PBEsol predicts that Zn2RuLi [Fm-3m] has a density of states within about 0.2 eV of the Fermi level of 0.447 states/eV per atom, a mean Fermi velocity of 5.239 10⁵ m/s, a shear modulus (Hill average) of 42.82 GPa, a Young's modulus (Hill average) of 115.2 GPa, an elastic constant C11 of 144.3 GPa and an elastic constant C12 of 114.1 GPa.

PBEsol+D3(BJ) gives lanthanum hexaboride [Pm-3m] (under uniaxial strain of +1.5% in the [001] direction, other dimensions fixed) a density of states within about 0.2 eV of the Fermi level of 0.127 states/eV per atom, an energy relative to the unstrained cell of 3.363 meV/atom and a uniaxial stress, positive in tension of 7.313 GPa.

LDA predicts that VMoS2Te2 [P-6m2] has a density of states within about 0.2 eV of the Fermi level of 0.682 states/eV per atom, a spin polarisation near the Fermi level of -6.06 % and a largest spin moment on one atom of 0.430 μB.

optB86b-vdW gives VWS2Te2 [P-6m2] a density of states within about 0.2 eV of the Fermi level of 0.401 states/eV per atom, a spin polarisation near the Fermi level of -32.32 % and a largest spin moment on one atom of 0.683 μB.

PBE predicts that PdZr3Ni2Si3 [P3m1] has a density of states within about 0.2 eV of the Fermi level of 0.568 states/eV per atom.

PBEsol gives Pb2GeSi [R3m] a density of states within about 0.2 eV of the Fermi level of 0.491 states/eV per atom and a mean Fermi velocity of 8.673 10⁵ m/s.

RPBE predicts that NiCoO2 [R-3m] has a density of states within about 0.2 eV of the Fermi level of 0.720 states/eV per atom, a mean Fermi velocity of 1.184 10⁵ m/s, a spin polarisation near the Fermi level of -99.93 % and a largest spin moment on one atom of 2.443 μB.

PBE predicts that Al3Cu3Pt2 [P-6m2] has a density of states within about 0.2 eV of the Fermi level of 0.449 states/eV per atom.

r2SCAN gives ScZrTaV [Pmm2] (+2.25% biaxial strain in the (001) plane, other dimensions held) a density of states within about 0.2 eV of the Fermi level of 1.033 states/eV per atom and a mean Fermi velocity of 3.094 10⁵ m/s.

PBE predicts that TiNbO4 [I-4m2] has a density of states within about 0.2 eV of the Fermi level of 0.588 states/eV per atom, a spin polarisation near the Fermi level of 73.48 % and a largest spin moment on one atom of 0.460 μB.

PBEsol predicts that hcp cadmium [P63/mmc] (P = 3 GPa) has a density of states within about 0.2 eV of the Fermi level of 0.216 states/eV per atom and a mean Fermi velocity of 14.27 10⁵ m/s.

SCAN predicts that TlH2F [P4/mmm] has a density of states within about 0.2 eV of the Fermi level of 0.092 states/eV per atom.